Computed values

Crystal; Space group; System; Theory; Remark; Result
eta-Ta2N3; -; -; r2SCAN + SOC; The undoped crystal's own electrons and holes change the coefficient by 10 μV/K or more up to 10²¹ per cm³ at 300 K, up to 10²¹ at 600 K and up to 10²¹ at 900 K, and the second set's often at heavier doping and lower temperature too. Those values hang on the overlap, and on giving electrons and holes the same relaxation time. r2SCAN can close a real gap. HSE06 gives these bands no gap; undoped a-axis Seebeck coefficient at 900 K -5 μV/K
PtYGe2; Immm; hole carriers; r2SCAN + SOC; The undoped crystal's own electrons and holes change the coefficient by 10 μV/K or more up to 10²¹ per cm³ at 300 K, up to 10²¹ at 600 K and up to 10²¹ at 900 K, and the second set's often at heavier doping and lower temperature too. Those values hang on the overlap, and on giving electrons and holes the same relaxation time. HSE06 gives these bands no gap; "Seebeck coefficient α for a doping density of 1e+18/cm³ at room temperature 2 μV/K; Seebeck coefficient α for a doping density of 1e+19/cm³ at room temperature 2 μV/K; Seebeck coefficient α for a doping density of 1e+20/cm³ at room temperature 2 μV/K"
Mn4Ti5Zr; P4/mmm; -; r2SCAN + SOC; -; "magnetocrystalline anisotropy coefficient -0.047 MJ/m³; MCA energy -0.011 meV per magnetic atom"
Cu2B2SeS3; C2; -; GW (G0W0 from r2SCAN); -; "computed direct band gap 2.70 eV; computed band gap with SOC 2.69 eV; computed minimum vertical band gap in the presence of SOC 2.69 eV"
Bi2Ba5O10; Cc; point defect W_Bi, 4a site (0.02, 0.35, 0.7), in equilibrium with the host's decomposition products; r2SCAN with HSE06 band edges; -; energy of defect formation with the Fermi level at the gap centre 0.61 eV
Au2Pt2Pd5; P-1; -; r2SCAN; -; "EFG Vzz (Pt) 2.88 ×10²¹ V/m²; asymmetry parameter η of the Pt EFG tensor 0.50; EFG Vzz (Au) 0.91 ×10²¹ V/m²; asymmetry parameter η of the Au EFG tensor 0.96; magnitude of e²qQ/h at the Au site 12.1 MHz; highest NQR transition frequency for Au 6.90 MHz"
IrBaO3; Cmcm; -; r2SCAN; -; "magnitude of e²qQ/h at the Ir site 103 MHz; highest NQR transition frequency for Ir 53.6 MHz"
Ru2CoNb; P4/mmm; -; r2SCAN + SOC; -; "magnetocrystalline anisotropy coefficient 0.25 MJ/m³; MCA energy 0.086 meV per magnetic atom"
Ca2MgO3; P-3m1; Eu on Ca's site, in the growth that favours it most; r2SCAN with HSE06 band edges; -; energy of defect formation with the Fermi level at the gap centre 0.31 eV
W78Ti22 glass; -; -; r2SCAN; a learned potential made the glass; modulus of elasticity in tension 159.222 GPa
IrNiHf; Cmcm; -; r2SCAN; -; "EFG Vzz (Ir) -19.4 ×10²¹ V/m²; asymmetry parameter η of the Ir EFG tensor 0.33; magnitude of e²qQ/h at the Ir site 383 MHz; highest NQR transition frequency for Ir 195 MHz"
WO3; P2_1/c; point defect Y_W, optimal growth conditions for forming the defect; r2SCAN with HSE06 band edges; -; "formation energy E_f of the defect with charge +2 for a Fermi level at the top of the valence band 3.34 eV; formation energy E_f of the defect with charge +1 for a Fermi level at the top of the valence band 4.26 eV; formation energy E_f of the defect with charge 0 for a Fermi level at the top of the valence band 5.12 eV; formation energy E_f of the defect with charge -3 for a Fermi level at the top of the valence band 9.58 eV"